DFT results

crystal & space group & system & functional & remark & result \\
\hline
Ba$_2$SrTi$_3$O$_9$ & Cmmm, #65 & ε_[100] = +2.4%, uniaxial & AM05 & - & hole mass (harmonic mean over directions) 1.151 m_e \\
BiFe$_2$AlO$_6$ & R3, #146 & biaxially strained by -2.4% in the (0001) plane & SCAN & - & hole mass (harmonic mean over directions) 1.495 m_e; largest spin moment on one atom 3.962 μB \\
W$_3$CrO$_{12}$ & P4mm, #99 & under 4 GPa & DFT (PBEsol) & doubtful & volume 13.2 Å³/atom \\
Sb$_4$SSe$_2$Te$_3$ & - & sheet & DFT (PBE) & doubtful & electron affinity 4.59 eV \\
LuScSi$_2$O$_7$ & C2, #5 & - & DFT (PBE) & - & calculated smallest direct gap 4.766 eV \\
SnPtS$_2$Se$_2$ & - & sheet, isotropic in-plane strain of +1.2% & DFT (PBE) & - & mean distance to the nearest neighbour 2.498 Å; height between the outermost atoms 2.879 Å; shortest distance from Se to its first shell of neighbours 2.522 Å; longest distance from Se to its first shell of neighbours 2.726 Å \\
Hf$_2$Zr$_2$NbC$_3$N$_2$ & Imm2, #44 & -4.5% equibiaxial strain in (100), other strain components zero & DFT (PBEsol) & - & density of states within about 0.2 eV of the Fermi level 0.243 states/eV per atom; energy relative to the unstrained cell 113.0 meV/atom; mean in-plane stress, positive in tension -37.53 GPa \\
Ta2TiMoS8 & Pmm2 & - & rev-vdW-DF2 & - & formation energy -1.15 eV/atom \\
AlB$_5$N$_6$ & P$\bar{6}$2m, #189 & - & GFN1-xTB (tight binding) & - & volume 10.2 Å³/atom \\
NbSn2S6 & P-3m1 & at 6 GPa & rVV10 & - & lattice constant a 3.560 Å; lattice constant c 16.39 Å; density 4.825 g/cm³; mean distance to the nearest neighbour 2.545 Å; shortest distance from Nb to its first shell of neighbours 2.520 Å; longest distance from Nb to its first shell of neighbours 2.520 Å \\
MnCo$_2$ & P$\bar{3}$m1, #164 & - & DFT (r2SCAN) & - & density of states within about 0.4 eV of the Fermi level 1.519 states/eV per atom \\
Ti$_5$C$_2$N$_3$ & C2/m, #12 & - & revPBE & - & volume 10.0 Å³/atom \\